{"formula": "MgBr2", "sg": "R-3m", "xc": "PET-MAD-S 1.6+D3(BJ) (machine-learned potential)", "lowest zone-centre optic mode frequency (negative when imaginary) [cm⁻¹]": 95.85}
{"formula": "Zn2SnSiSb4", "sg": "I-4, no. 82", "xc": "PBEsol", "polycrystalline shear modulus in the Voigt-Reuss-Hill approximation [GPa]": 27.66, "modulus of elasticity (Hill average) [GPa]": 70.39, "single-crystal elastic constant C11 [GPa]": 76.88, "single-crystal elastic constant C12 [GPa]": 38.85, "single-crystal elastic constant C13 [GPa]": 39.00, "single-crystal elastic constant C33 [GPa]": 76.42}
{"formula": "CdPb3Ga4O10", "sg": "P1, no. 1", "xc": "MS-B86bl", "me* [m₀]": 0.69}
{"formula": "Cs2Ca2AsBi", "sg": "P4mm, no. 99", "xc": "vdW-DF", "heat of formation [eV per atom]": -0.99}
{"formula": "FePTe", "sg": "P21/c", "xc": "N12", "heat of formation [eV per atom]": -0.52}
{"formula": "Ti3W2V", "sg": "P4/mmm, no. 123", "xc": "SevenNet-0 (machine-learned potential)", "remark": "not the ground state", "bulk modulus [GPa]": 174}
{"formula": "Cs2ThCl4Br2", "sg": "C2/m, no. 12", "xc": "SCAN+rVV10", "calculated Eg [eV]": 4.90}
{"formula": "Cu2Ga2Te3S", "sg": "C2, no. 5", "xc": "r²SCAN", "cell volume per atom [Å³ per atom]": 24.9}